Simulation summary

With PBEsol, we obtain for sodium manganese tin sulfide (Na2MnSnS4) (I-4, tetragonal) (+1% (001) biaxial strain) (remark: doubtful: it relaxed to a cell whose proportions differ from the given one's by over 8%) a largest normal-mode wavenumber at the simulation cell's Brillouin-zone center of 342.8 cm-1, a maximum local spin moment of 4.042 μB, a strain energy per atom of 0.272 meV atom⁻¹ and an average in-plane stress (tensile positive) of 0.184 GPa.
With BEEF-vdW, we obtain for SnCd2GeAs4 (I-4, tetragonal) a largest normal-mode wavenumber at the simulation cell's Brillouin-zone center of 232.4 cm-1.
With r2SCAN, we obtain for Ga2SbP (P-4m2, tetragonal) a largest normal-mode wavenumber at the simulation cell's Brillouin-zone center of 328.4 cm-1 and a mixing energy relative to GaP and GaSb in the F-43m structure of 79.00 meV atom⁻¹.
Calculations on Hg4SeS2Te (Pm, monoclinic) with BEEF-vdW yield a largest normal-mode wavenumber at the simulation cell's Brillouin-zone center of 218.4 cm-1 and a mixing energy relative to Hg4S3Te and Hg4Se3Te in the Amm2 structure of 4.014 meV atom⁻¹.